First-principles data

- the gas-phase protolysis SiH2Cl2 + HI → SiHCl2I + H2: ωB97X-D3(BJ) change in entropy from reactants to products at 298 K and 1 bar -19.8 J/(mol K), ZPE contribution to the enthalpy of reaction -6.9 kJ mol⁻¹
- thermal ALD of RuAl on Al-terminated RuAl(100) from Ru(acac)3, then AlCl3, then H2, doses: 10 Pa for 2 s then 100 Pa for 10 s then 100 Pa for 10 s, with 5 s purges, acac: acetylacetonate: a mean-field microkinetic model on rev-vdW-DF2 (worse than guessing on published processes) (remark: this model missed its lab check; the model has no sink for the precursor's carbon, so any that stays limits growth; saturation is unsure, as dense layers rebuild the surface; no growth of RuAl, with solid Al2O3 favoured; that may be false, as this functional puts deposition too far uphill) net growth per cycle (GPC) of Al at 400 °C 0.030 atoms/nm², net growth per cycle (GPC) of Ru at 400 °C 0.032 atoms/nm²
- alpha-quartz SiO₂, B_{Si}–B_{Si} center, charge -1, C1 symmetry, local vibrational mode: the highest of 3, in a phonon gap: HSE06 at r2SCAN's lattice (remark: its lab check passed, but had no case like this) harmonic vibrational frequency 952 cm⁻¹
- decomposition of adsorbed SiBrI₂ to adsorbed SiI₂ and adsorbed Br on the silicon-terminated (10-11) face of hexagonal MoSi₂: harmonic transition-state theory on rev-vdW-DF2 (remark: this method missed its lab check on barriers; the surface itself rearranges) log10(k_f/s⁻¹) at 200 °C 9.4, log10(k_f/s⁻¹) at 300 °C 10.0, log10(k_f/s⁻¹) at 400 °C 10.4, log10 of the reverse rate constant in s⁻¹ at 300 °C, per site at unit coverages 2.9
- vacuum-separated HfO₂ (011) slab containing 10 cation planes and constructed from the non-centrosymmetric orthorhombic structure (space group Pca2_1), without surface passivation, polar axis along [001]: PBEsol on r2SCAN+rVV10 geometries (remark: not checked against measurements) ΔE_bulk of the parent phase relative to the m-phase (P21/c) 60.0 meV per cation
- α-Al₂O₃ (R-3c), C_{O}, charge -1, spin 1/2, about C2 symmetry, nucleus: C with 4 Al at 1.88 to 1.97 Å, part of the defect and with the most spin: r2SCAN on HSE06 geometries spin density integrated over the atom's Voronoi cell 0.739 electrons
- gas-phase dissociative electron attachment e⁻ + MePO3H2 → CH3PO2OH⁻ + H, parent molecule: methylphosphonic acid: CCSD(T)//ωB97X-D3(BJ) (remark: not checked against measurements) thermochemical reaction threshold ΔE(0 K) 0.83 eV
- clean 2×1-reconstructed Si(001) surface with one P impurity just beneath the reaction site, reaction PH3(g) → PH2* + H* (dissociative adsorption) at the two atoms of one dimer (bare Si and bare Si), 2.36 nm² simulation cell: transition-state theory on rev-vdW-DF2//r2SCAN+rVV10 (remark: r2SCAN+rVV10 missed its lab check on barriers) lg(r/s⁻¹) per free surface site, gas → TS, 1 Torr, 400 °C 4.7, lg(r/s⁻¹) per free surface site, gas → TS, 1 Torr, 600 °C 4.2, lg(r/s⁻¹) per free surface site, gas → TS, 1 Torr, 800 °C 3.8, lg(r/s⁻¹) per free surface site, gas → TS, 1 Torr, 1000 °C 3.6